[GFN1-xTB (tight binding)] Al₄AsP₂Sb [I4̄2m] (remark: without LO-TO splitting): highest phonon wavenumber at q = 0 (without LO–TO splitting) = 394 cm⁻¹
[DFT (PBEsol)] Pb₅S₄Se₂Sn [P3̄m1], +2.4% biaxial strain in the (11-20) plane: energy relative to the unstrained structure = 8.125 meV/atom, average of the two in-plane principal stresses (tension taken as positive) = 2.146 GPa
[r2SCAN meta-GGA] Au₅ScSi [P4/mmm]: intrinsic resistivity at 300 K = 19.0 μΩ cm
[HSE06 hybrid DFT] CaHfO₈V₂ [I4̄m2]: calculated Eg (direct) = 4.075 eV
[HSE06 hybrid DFT] Ge₂SrTe₃ [P3̄m1]: formation energy = -0.59 eV/atom
[EAM (force field)] Al₂Co₃Zr [P4/mmm]: V/N = 14.2 Å³/atom
[r2SCAN meta-GGA] Sr3CaO4 [P-43m]: V/N = 20.7 Å³/atom
[DFT-LDA] ordered In₁.₅Al₀.₅S₃ [Cm] (remark: doubtful): me* = 0.55 m_e